Simulation summary

| Crystal | Symmetry | System | Theory | Remark | Result |
|---|---|---|---|---|---|
| gas-phase dissociative electron attachment e⁻ + MoCpCl(CO)3 → MoCl(CO)3 + Cp⁻ | - | - | ωB97M-V//ωB97X-D3(BJ) | not checked against measurements | minimum energy thermochemically required for the reaction at 0 K 1.67 eV |
| wurtzite AlN with Sc on 41.7% of the cation sites | - | (0001) film at +1% biaxial strain, one quasi-random Al28Sc20N48 cell | DFT (LDA) | the same calculation in r2SCAN+rVV10 missed its lab check; functionals disagree widely | kt2 (electromechanical coupling) 48.8 % |
| bare Mo(110) slab | - | C atom (in CH3O; bonded to 3 H and O) of reacted Si(nPr)(OMe)3 (split into C5H13O2Si (on Mo) and CH3O (on Mo)), coverage = 0.65/nm2 | r²SCAN ΔSCF on r²SCAN+rVV10 geometries | its lab check passed, but had no case like this; other products may be lower | C 1s core-level binding energy relative to E_F (calibrated against one experimental peak) 286.17 eV |
| an O vacancy with added 2 H near the interface of monoclinic HfO2(001) on amorphous SiO2 | - | 1.5 Å into the monoclinic HfO2 from interface 1 | HISS | one site in one model; the passivant doesn't stay bonded at the defect; includes a wider rearrangement of the stack; its depth differs with its charge; the same calculation in HSE06 missed its lab check | (+4/+2) charge transition level above the VBM of monoclinic HfO2 2.75 eV |
| reaction cyclo[C(CH2CH3)CH2CH2CHCH]* → EtCpH* + H* on Co(0001) | - | EtCpH: 1-ethylcyclopentadiene | RPBE//rev-vdW-DF2 | - | activation energy (E_a) relative to the adsorbed reactant state 0.44 eV |
| the reaction SiI2* → SiI* + I* on Ni/Si-terminated NiSi(010) (axes b < a < c) | - | - | optB88-vdW//rev-vdW-DF2 | the same calculation in rev-vdW-DF2 missed its lab check | activation energy (E_a) relative to the adsorbed reactant state 0.22 eV; E_TS relative to the gas-phase reactant -2.82 eV |
| amorphous InGaZnO4 with 6.9 OH per nm² | - | reaction BuSH → SBu* + H* (by S-H scission; BuSH = butanethiol), 1.16 nm² cell, gas at 10 Pa | transition-state theory on rev-vdW-DF2//r²SCAN+rVV10 | this method missed its lab check on sticking probabilities; a lower path may exist; one patch of a glass that a learned potential made; the product can fall back, so it assumes a further step that takes 1 s; the slab has a lower form; with estimated vibrations | log10 of the net rate per site in s⁻¹ at 150 °C, for this reaction in the absence of competing ones 2.8; log10 of the net rate per site in s⁻¹ at 250 °C, for this reaction in the absence of competing ones 1.4; log10 of the net rate per site in s⁻¹ at 350 °C, for this reaction in the absence of competing ones -1.0; log10 of the net rate per site in s⁻¹ at 450 °C, for this reaction in the absence of competing ones -2.8 |
| amorphous In-Ga-Zn oxide (In:Ga:Zn = 3:1:2) | - | Zn atom (bonded to 4 O; 3.60 Å from the defect) at interstitial H (charge +1; as a hydroxyl; nearest metals Zn at 2.3 Å, Zn at 2.3 Å, In at 2.6 Å, In at 2.9 Å and In at 3.0 Å) | DFT (r2SCAN) | not checked against measurements; a learned potential made the glass; without the cell's charged background, about 0.2 eV higher per unit of positive charge; with the core hole its sign may differ | initial-state zinc 1s core-electron binding energy minus its mean value in the film without defects 0.32 eV; initial-state Zn 1s core-level binding energy shift relative to the same atom in the defect-free structure 0.06 eV |
| zinc blende GaN with As on 8.33% of the anion sites | - | σ = 0, Ga48N44As4 supercell | DFT (r2SCAN) | not checked against measurements | energy referenced to the wurtzite polymorph 7.8 meV per formula unit |
| clean anatase TiO2(101) | - | etch step *TiCl3 + HCl(g) → *TiCl3-Cl + H (on 1 O) (HCl splitting its H-Cl bond; once the site has reacted with 3 HCl), 1.16 nm² surface cell | r²SCAN+rVV10 | not checked against measurements; other bonds change too | overall reaction energy of the same dissociative step from non-interacting reactants to the most stable final state found (which may not be bonded as written) -0.95 eV |
| titanium disilicide | Fddd, No. 70 | dissolved Pt, rich conditions defined by equilibrium with the elemental solids or by vacancy formation energies falling to zero, other intermetallic or compound phases disregarded | DFT (r2SCAN) | not checked against measurements | equilibrium E_a for interstitial diffusion from the ground-state site, Ti-rich 2.77 eV; equilibrium E_a for interstitial diffusion from the ground-state site, Si-rich 2.93 eV |
| amorphous Al2O3 with 7.2 OH per nm² | - | reaction O-H* + PCl3 → O-PCl2* + HCl, 1.11 nm² cell | r²SCAN+rVV10 | not checked against measurements; one patch of a glass that a learned potential made; other bonds change too; the slab has a lower form | adsorbed-product state energy with respect to the isolated reactants -1.72 eV; overall energy change of reaction from isolated reactants to isolated products -1.21 eV; by-product desorption energy 0.50 eV |
| monoclinic hafnium oxide | - | N interstitial defect, charge 0, spin 1/2, about C1 symmetry, nucleus: Hf with 7 O at 2.07 to 2.30 Å and 1 N at 2.21 Å, 2.21 Å from the atom with the most spin | r²SCAN on HSE06 geometries | - | local spin population from Voronoi analysis -0.008 electrons |
| gas-phase reaction PH2(OiPr) → PH3 + Me2CO | - | - | ωB97M(2)//PBE0-D3(BJ) | not checked against measurements | one-step enthalpy of the transition state relative to the reactants at 298 K 309.6 kJ mol⁻¹ |
| free-standing (011) slab of polar orthorhombic (Pca21) ZrO2 with 8 cation layers | - | polar direction c, 38 Å² surface cell with 2 F⁻ attached to the positive face and 2 O exchanged for F on the negative face | LDA on r²SCAN+rVV10 geometries | not checked against measurements; includes the effect of the field from its faces' net charge; it may have no barrier to the lower form; only metastable | surface excess energy per unit area, averaged over the top and bottom surfaces and referenced to the crystal and free HF and H2O at 0 K 0.659 J m-2; energy with respect to the bulk monoclinic (P21/c) phase and isolated HF and H2O molecules at 0 K 234.5 meV per cation |
| clean Ge(100) p(2×2) with asymmetric dimers | - | etch step (*Ge)2(*GeF)GeF → (*Ge)2GeF2 + *Ge (F moving from its neighbour; once the site has reacted with 1 F2), 1.28 nm² surface cell | transition-state theory on r²SCAN+rVV10 | this method missed its lab check on barriers | log10(k/s⁻¹) for barrier crossing at 25 °C -10.8; log10(k/s⁻¹) for barrier crossing at 250 °C -0.6; log10(k/s⁻¹) for barrier crossing at 600 °C 4.8 |
| antiparallel bilayer of H-MoTe2 in AbA CbC stacking | - | bottom-up stacking notation, uppercase anions | DFT (LDA) | not checked against measurements | computed band gap 1.08 eV |
| Si–Si bond oxidation in SiH(SiH3)2-SiH3 (Si cluster model) by aqueous ClO⁻ | - | one-step oxidation, [etchant] = 1 M, 3 extra explicit H2O | ωB97M-V/C-PCM//B3LYP-D4 | this method missed its lab check | ΔG of the reactant complex vs. separated reactants (25 °C) 36.8 kJ mol⁻¹; Gibbs energy of the transition state relative to the separated reactants (2 Si-O bonds form, Si-Si breaks and O-Cl breaks, 25 °C) 57.0 kJ/mol; product-complex free energy at 25 °C, referenced to the free reactants -449.8 kJ mol⁻¹ |
| wurtzite GaN alloyed with Y at 8.33% of the cation sites | - | (0001)-oriented film at +1% biaxial strain, single Ga44Y4N48 special quasirandom structure, monodomain | DFT-PBEsol | not checked against measurements | e33 1.26 C/m2; e31 -0.42 C/m2; e15 -0.25 C/m2; e31,f piezoelectric coefficient of a substrate-clamped film -0.83 C/m2 |
| ordered Mg0.5Cd0.5Ag | Fm-3m, No. 225 | monocrystalline with (110) top facet, current flow in the plane of that facet and normal to [1-10], zero surface specularity | r²SCAN + a Boltzmann size-effect model | not checked against measurements; its bulk resistivity comes from a calculation that missed its lab check | resistivity of a 5 nm wide square wire at 295 K 20.9 micro-ohm cm; resistivity of a 10 nm wide square wire at 295 K 12.8 micro-ohm cm; resistivity of a 20 nm wide square wire at 295 K 8.59 micro-ohm cm |
| reaction SiH2ClI⁺(g) → SiHClI(g) + H⁺(g) | - | - | ωB97M-V//ωB97X-D3(BJ) | not checked against measurements | energy change on dissociation at 0 K 7.60 eV |
| the reaction cyclo[C(C(C)(CH2))CCHC(CH2)CHCH]* + O* → cyclo[C(C(C)(CH2))CCC(CH2)CHCH]* + OH* on Ru(10-15) | - | - | optB88-vdW//rev-vdW-DF2 | not checked against measurements | ΔE of reaction with adsorbates at infinite separation 0.20 eV |
| In-Ga-Zn oxide (amorphous, 2:1:1 metal atomic ratio) | - | O atom (neighbours Ga at 1.89 Å (which has 4 O), Zn at 2.02 Å (4 O), In at 2.27 Å (6 O), In at 2.35 Å (6 O)), pristine, quenched model 6 | r²SCAN ΔSCF | not checked against measurements; a learned potential made the glass | O 1s core-level shift (CLS) from the mean O binding energy in the pristine film 0.01 eV |
| Be + Al system (two neutral atoms in free space) | - | lowest electronic state found, relative to the separated-atom limit | scalar-relativistic MP2 | not checked against measurements | E_int at R = 0.6 Å 107.5 eV; E_int at R = 0.7 Å 66.91 eV; E_int at R = 0.8 Å 44.33 eV; E_int at R = 0.9 Å 30.98 eV; E_int at R = 1 Å 22.44 eV; E_int at R = 1.1 Å 16.50 eV |
| dissociative attachment of a free electron to ZnH(CF3) (gas phase, products Zn(CF3)⁻ and H) | - | - | CCSD(T)//ωB97X-D3(BJ) | not checked against measurements | minimum energy thermochemically required for the reaction at 0 K 1.58 eV |
| Si(100)-(2×1):NH2,H (one pair per dimer, NH2 confined to one side of the dimer row) | - | reaction Si-H* + SiMe3(NMe2) → Si-NMe2* + SiHMe3 (SiMe3(NMe2) = (dimethylamino)trimethylsilane), 1.18 nm² supercell | ωB97M-V//r²SCAN+rVV10 | not checked against measurements | adsorbed-product state energy with respect to the isolated reactants -0.30 eV; overall energy change of reaction from isolated reactants to isolated products 0.03 eV; by-product desorption energy 0.33 eV |
| In-Ga-Zn oxide (amorphous, 10:1:1 metal atomic ratio) | - | O atom (bonded to 3 In at 2.14 to 2.20 Å), pristine, quenched model 1 | HSE06 on r²SCAN geometries | such values missed their lab check; a learned potential made the glass; the sign means little, as η is near 1 | C_Q(¹⁷O) 2.18 MHz |
| WSi2 | I4/mmm | C11b structure, under a constant hydrostatic pressure of 4 GPa, in tension along [001], other stresses relaxed, stress and strain counted from the hydrostatic state | DFT (r2SCAN) | - | σ_true at 1% tensile strain 5.53 GPa; σ_true at 2.5% tensile strain 13.0 GPa; σ_true at 5% tensile strain 23.3 GPa; σ_true at 7.5% tensile strain 31.0 GPa |
| gas-phase dissociative ionization e⁻ + W(tBu)F5 → W(tBu)F4 + F⁺ + 2 e⁻ | - | - | r²SCAN-D4//ωB97X-D3(BJ) | not checked against measurements | minimum energy thermochemically required for the reaction at 0 K 22.11 eV |
| 4H-silicon carbide | - | complex of a Ge atom occupying a Si lattice site and a H interstitial defect, 4H polytype, charge 0, spin 1/2, on the quasi-cubic site of Si, about Cs symmetry, nucleus: C with 4 Si at 1.89 to 1.91 Å and 1 H at 2.09 Å, 2.09 Å from the atom with the most spin | hybrid DFT (HSE06) | this charge is never the stable one | ¹³C hyperfine tensor eigenvalue with the smallest absolute value 14.5 MHz; ¹³C hyperfine tensor eigenvalue with the second-largest absolute value 14.5 MHz; largest-magnitude principal component of the carbon-13 HFC tensor 28.6 MHz; part of the ¹³C hyperfine constant a_iso due to core-electron spin polarization -4.01 MHz |
| gaseous As(NMe2) | - | - | PBE0-D3(BJ) | a ground state's spin is unsure | r(As-N) between the central atom and the ligand 1.786 Å; partial charge on the central As from IAO population analysis 0.09 e; Bader partial charge on the As centre 0.38 e |
| α-cristobalite SiO2(101) with a single-silanol density of 4.9 nm⁻² | - | band of the bend of OH bonded to Si (the lower in wavenumber of 2 such; 2 modes per cell) at the reacting site after the step Hf-O-H* + HfCl4 → Hf-O-HfCl3* + HCl (earlier: HfCl4 binds at O-H and loses Cl as HCl, then H2O replaces the grafted group's Cl with OH, releasing HCl (three times)), cell area 1.6 nm² | r²SCAN+rVV10 | such values missed their lab check in r2SCAN+rVV10; the product may have lower forms; less sure, as it couples to atoms that were held | intensity-weighted band center in the harmonic approximation 867 1/cm; harmonic band position after H → D exchange 670 1/cm |